{"compound": "amorphous oxide of Ga and Zn in the atomic ratio 1:5", "system": "Zn atom (bonded to 4 O at 1.95 to 2.09 Å) (the higher in coupling of 2 such), defect-free quenched configuration #6", "method": "LAK on r2SCAN geometries", "remark": "such values missed their lab check; a learned potential made the glass", "⁶⁷Zn quadrupole coupling C_Q (eQV_zz/h) [MHz]": 41.3}
{"compound": "amorphous In-Zn oxide (In:Zn = 1:2)", "system": "Zn atom (bonded to 4 O at 1.93 to 2.03 Å), defect-free, quenched sample 3", "method": "r2SCAN with semicore states", "remark": "such values missed their lab check; a learned potential made the glass", "⁶⁷Zn quadrupole coupling C_Q (eQV_zz/h) [MHz]": 25.9}
{"compound": "amorphous oxide of Ga and Zn in the atomic ratio 1:2", "system": "Zn atom (bonded to 4 O; 3.88 Å from the defect) at an O vacancy with one H 4.0 Å away (charge -1; as H on metal; the missing O was bonded to 1 Ga and 2 Zn; the metals nearest to the vacant site are Zn at 1.4 Å, Zn at 1.7 Å, Ga at 2.1 Å, Ga at 3.1 Å and Zn at 3.2 Å)", "method": "r²SCAN", "remark": "such values missed their lab check; a learned potential made the glass; metals trap two of the electrons, and in HSE06 such forms are almost never as stable as charge +1", "⁶⁷Zn quadrupole coupling C_Q (eQV_zz/h) [MHz]": -17.9, "ηQ": 0.40}
{"compound": "amorphous In-Zn oxide (In:Zn = 1:5)", "system": "Zn atom (bonded to 4 O; 2.68 Å from the defect) at an O vacancy holding two H (charge 0; as two H on metals; the missing O was bonded to 4 Zn; nearest metals Zn at 1.9 Å, Zn at 1.9 Å, Zn at 2.3 Å, Zn at 2.4 Å and Zn at 3.1 Å)", "method": "HSE06 on r2SCAN geometries", "remark": "such values missed their lab check; a learned potential made the glass", "⁶⁷Zn quadrupole coupling C_Q (eQV_zz/h) [MHz]": 27.2}
{"compound": "amorphous In-Zn oxide (In:Zn = 1:3)", "system": "Zn atom (bonded to 4 O; 3.91 Å from the defect) at interstitial H (charge +1; as a hydroxyl; nearest metals Zn at 2.3 Å, Zn at 2.4 Å, In at 2.7 Å, Zn at 2.9 Å and Zn at 3.2 Å)", "method": "r²SCAN", "remark": "such values missed their lab check; a learned potential made the glass; includes a lasting rearrangement of the glass", "⁶⁷Zn quadrupole coupling C_Q (eQV_zz/h) [MHz]": 16.9, "ηQ": 0.25}
{"compound": "a-In–Ga–Zn–O with cation ratio In:Ga:Zn = 1:3:6", "system": "Zn atom (neighbours O at 1.95, 1.98 and 2.12 Å; H at 1.57 Å; nearest metal Zn at 2.58 Å; 1.57 Å from the defect) at interstitial H (charge -1; as H on metal; nearest metals Zn at 1.6 Å, Zn at 1.8 Å, Zn at 2.6 Å, Ga at 2.9 Å and Ga at 3.4 Å)", "method": "LAK on r2SCAN geometries", "remark": "such values missed their lab check; a learned potential made the glass; usually not the lowest form at this charge; includes a lasting rearrangement of the glass", "⁶⁷Zn quadrupole coupling C_Q (eQV_zz/h) [MHz]": -24.8, "ηQ": 0.84}
{"compound": "a-InGaZnO₄", "system": "Zn atom (bonded to 4 O; 3.75 Å from the defect) at an O vacancy (charge +2; the missing O was bonded to 1 In and 2 Zn; nearest metals Zn at 2.0 Å, In at 2.2 Å, Zn at 2.4 Å, Ga at 2.7 Å and Ga at 2.7 Å)", "method": "LAK on r2SCAN geometries", "remark": "such values missed their lab check; a learned potential made the glass; the sign means little, as η is near 1", "⁶⁷Zn quadrupole coupling C_Q (eQV_zz/h) [MHz]": 16.4}
{"compound": "amorphous oxide of Ga and Zn in the atomic ratio 1:1", "system": "Zn atom (neighbours O at 1.95, 2.00 and 2.00 Å; H at 1.73 Å; nearest metal Ga at 2.93 Å; 1.73 Å from the defect) at an O vacancy holding one H (charge +1; as H on metal; the missing O was bonded to 1 Ga and 3 Zn; nearest metals Zn at 1.7 Å, Zn at 2.0 Å, Ga at 2.1 Å, Zn at 2.9 Å and Ga at 3.4 Å)", "method": "LAK on r2SCAN geometries", "remark": "such values missed their lab check; a learned potential made the glass", "⁶⁷Zn quadrupole coupling C_Q (eQV_zz/h) [MHz]": 25.0, "ηQ": 0.44}